Crystal, Space group, Functional, Result
Ti2C, P-3m1, r2SCAN meta-GGA, ωp 3.45 eV; r.m.s. Fermi speed 3.32 ×10⁵ m/s; bulk resistivity × electron mean free path 14.3 ×10⁻¹⁶ Ω m²; minimum plasma energy ħω_p 2.59 eV; max. plasma freq. 3.81 eV; product of bulk resistivity and mean free path (ρ0λ) along the optimal axis 11.8 ×10⁻¹⁶ Ω m²
YIn2, Imma, r2SCAN meta-GGA, ωp 3.97 eV; r.m.s. Fermi speed 5.12 ×10⁵ m/s; bulk resistivity × electron mean free path 17.1 ×10⁻¹⁶ Ω m²; minimum plasma energy ħω_p 3.63 eV; max. plasma freq. 4.40 eV; product of bulk resistivity and mean free path (ρ0λ) along the optimal axis 13.4 ×10⁻¹⁶ Ω m²
monoclinic La6PtSe2S3, "C2/m, monoclinic", r2SCAN+rVV10, ωp 2.26 eV; r.m.s. Fermi speed 3.36 ×10⁵ m/s; bulk resistivity × electron mean free path 35.3 ×10⁻¹⁶ Ω m²; minimum plasma energy ħω_p 1.50 eV; max. plasma freq. 2.67 eV; product of bulk resistivity and mean free path (ρ0λ) along the optimal axis 27.8 ×10⁻¹⁶ Ω m²
orthorhombic ZrCuAl, "Imma, orthorhombic", r2SCAN meta-GGA, ωp 3.77 eV; r.m.s. Fermi speed 4.15 ×10⁵ m/s; bulk resistivity × electron mean free path 15.4 ×10⁻¹⁶ Ω m²; minimum plasma energy ħω_p 3.40 eV; max. plasma freq. 4.21 eV; product of bulk resistivity and mean free path (ρ0λ) along the optimal axis 12.8 ×10⁻¹⁶ Ω m²
tetragonal Sr2Pd4In3Ge, "P-4m2, tetragonal", r2SCAN meta-GGA, ωp 4.48 eV; r.m.s. Fermi speed 6.16 ×10⁵ m/s; bulk resistivity × electron mean free path 16.0 ×10⁻¹⁶ Ω m²; minimum plasma energy ħω_p 3.13 eV; max. plasma freq. 5.01 eV; product of bulk resistivity and mean free path (ρ0λ) along the optimal axis 12.9 ×10⁻¹⁶ Ω m²
monoclinic HfPtZn11, "C2/m, monoclinic", r2SCAN meta-GGA, ωp 4.93 eV; r.m.s. Fermi speed 7.20 ×10⁵ m/s; bulk resistivity × electron mean free path 15.5 ×10⁻¹⁶ Ω m²; minimum plasma energy ħω_p 4.34 eV; max. plasma freq. 5.70 eV; product of bulk resistivity and mean free path (ρ0λ) along the optimal axis 12.0 ×10⁻¹⁶ Ω m²
cubic YScNiCu, "F-43m, cubic", r2SCAN meta-GGA, ωp 5.30 eV; r.m.s. Fermi speed 5.19 ×10⁵ m/s; bulk resistivity × electron mean free path 9.41 ×10⁻¹⁶ Ω m²
tetragonal Y5Pt2In, "I4/mcm, tetragonal", r2SCAN meta-GGA, ωp 2.24 eV; r.m.s. Fermi speed 2.32 ×10⁵ m/s; bulk resistivity × electron mean free path 25.0 ×10⁻¹⁶ Ω m²; minimum plasma energy ħω_p 2.23 eV; max. plasma freq. 2.26 eV; product of bulk resistivity and mean free path (ρ0λ) along the optimal axis 24.8 ×10⁻¹⁶ Ω m²
cubic BaIrP, "P2_13, cubic", r2SCAN meta-GGA, ωp 2.41 eV; r.m.s. Fermi speed 4.30 ×10⁵ m/s; bulk resistivity × electron mean free path 37.8 ×10⁻¹⁶ Ω m²
BaPd2Ga, P63/mmc, r2SCAN meta-GGA, ωp 4.48 eV; r.m.s. Fermi speed 6.16 ×10⁵ m/s; bulk resistivity × electron mean free path 16.1 ×10⁻¹⁶ Ω m²; minimum plasma energy ħω_p 1.69 eV; max. plasma freq. 5.36 eV; product of bulk resistivity and mean free path (ρ0λ) along the optimal axis 11.6 ×10⁻¹⁶ Ω m²
In3Ga, Fm-3m, r2SCAN meta-GGA, ωp 9.65 eV; r.m.s. Fermi speed 14.2 ×10⁵ m/s; bulk resistivity × electron mean free path 7.81 ×10⁻¹⁶ Ω m²
monoclinic LaAcTh2As4, "P2/m, monoclinic", r2SCAN+rVV10, ωp 4.02 eV; r.m.s. Fermi speed 6.67 ×10⁵ m/s; bulk resistivity × electron mean free path 21.1 ×10⁻¹⁶ Ω m²; minimum plasma energy ħω_p 3.85 eV; max. plasma freq. 4.17 eV; product of bulk resistivity and mean free path (ρ0λ) along the optimal axis 20.0 ×10⁻¹⁶ Ω m²
monoclinic Zr3In7, "C2/m, monoclinic", r2SCAN meta-GGA, ωp 3.65 eV; r.m.s. Fermi speed 5.06 ×10⁵ m/s; bulk resistivity × electron mean free path 20.1 ×10⁻¹⁶ Ω m²; minimum plasma energy ħω_p 3.22 eV; max. plasma freq. 3.91 eV; product of bulk resistivity and mean free path (ρ0λ) along the optimal axis 16.7 ×10⁻¹⁶ Ω m²
inverse perovskite Nd3SnN, -, r2SCAN+rVV10, ωp 4.12 eV; r.m.s. Fermi speed 5.27 ×10⁵ m/s; bulk resistivity × electron mean free path 15.7 ×10⁻¹⁶ Ω m²
orthorhombic Pd14AuSb, "Amm2, orthorhombic", r2SCAN meta-GGA, ωp 3.13 eV; r.m.s. Fermi speed 2.22 ×10⁵ m/s; bulk resistivity × electron mean free path 13.7 ×10⁻¹⁶ Ω m²; minimum plasma energy ħω_p 2.48 eV; max. plasma freq. 3.41 eV; product of bulk resistivity and mean free path (ρ0λ) along the optimal axis 11.9 ×10⁻¹⁶ Ω m²
orthorhombic Ti2TaPt3, "Imma, orthorhombic", r2SCAN meta-GGA, ωp 5.12 eV; r.m.s. Fermi speed 5.04 ×10⁵ m/s; bulk resistivity × electron mean free path 10.3 ×10⁻¹⁶ Ω m²; minimum plasma energy ħω_p 4.37 eV; max. plasma freq. 6.01 eV; product of bulk resistivity and mean free path (ρ0λ) along the optimal axis 8.05 ×10⁻¹⁶ Ω m²
orthorhombic La2Au3Ga2, "Cmcm, orthorhombic", r2SCAN meta-GGA, ωp 3.15 eV; r.m.s. Fermi speed 3.74 ×10⁵ m/s; bulk resistivity × electron mean free path 20.2 ×10⁻¹⁶ Ω m²; minimum plasma energy ħω_p 2.71 eV; max. plasma freq. 3.76 eV; product of bulk resistivity and mean free path (ρ0λ) along the optimal axis 14.5 ×10⁻¹⁶ Ω m²
trigonal Sc3CoIr2, "P-3m1, trigonal", r2SCAN meta-GGA, ωp 3.44 eV; r.m.s. Fermi speed 5.28 ×10⁵ m/s; bulk resistivity × electron mean free path 23.2 ×10⁻¹⁶ Ω m²; minimum plasma energy ħω_p 3.14 eV; max. plasma freq. 3.59 eV; product of bulk resistivity and mean free path (ρ0λ) along the optimal axis 21.8 ×10⁻¹⁶ Ω m²
tetragonal LiHfAl6, "P4/mmm, tetragonal", r2SCAN meta-GGA, ωp 5.85 eV; r.m.s. Fermi speed 7.97 ×10⁵ m/s; bulk resistivity × electron mean free path 12.3 ×10⁻¹⁶ Ω m²; minimum plasma energy ħω_p 5.74 eV; max. plasma freq. 6.07 eV; product of bulk resistivity and mean free path (ρ0λ) along the optimal axis 11.9 ×10⁻¹⁶ Ω m²
monoclinic U2Mo3Ge4, "P2_1/c, monoclinic", r2SCAN meta-GGA, ωp 1.84 eV; r.m.s. Fermi speed 1.78 ×10⁵ m/s; bulk resistivity × electron mean free path 28.7 ×10⁻¹⁶ Ω m²; minimum plasma energy ħω_p 1.69 eV; max. plasma freq. 2.01 eV; product of bulk resistivity and mean free path (ρ0λ) along the optimal axis 25.1 ×10⁻¹⁶ Ω m²
monoclinic WTeSe, "C2/m, monoclinic", r2SCAN+rVV10, ωp 1.84 eV; r.m.s. Fermi speed 3.63 ×10⁵ m/s; bulk resistivity × electron mean free path 56.3 ×10⁻¹⁶ Ω m²; minimum plasma energy ħω_p 1.01 eV; max. plasma freq. 2.41 eV; product of bulk resistivity and mean free path (ρ0λ) along the optimal axis 36.4 ×10⁻¹⁶ Ω m²
tetragonal La2Au3Zn4Ga, "P-4m2, tetragonal", r2SCAN meta-GGA, ωp 4.44 eV; r.m.s. Fermi speed 4.95 ×10⁵ m/s; bulk resistivity × electron mean free path 13.2 ×10⁻¹⁶ Ω m²; minimum plasma energy ħω_p 2.85 eV; max. plasma freq. 5.05 eV; product of bulk resistivity and mean free path (ρ0λ) along the optimal axis 10.3 ×10⁻¹⁶ Ω m²
cubic BaPtIn, "P2_13, cubic", r2SCAN meta-GGA, ωp 3.02 eV; r.m.s. Fermi speed 4.79 ×10⁵ m/s; bulk resistivity × electron mean free path 28.0 ×10⁻¹⁶ Ω m²
cubic WFe2Zn, "Fm-3m, cubic", r2SCAN meta-GGA, ωp 3.32 eV; r.m.s. Fermi speed 4.35 ×10⁵ m/s; bulk resistivity × electron mean free path 20.2 ×10⁻¹⁶ Ω m²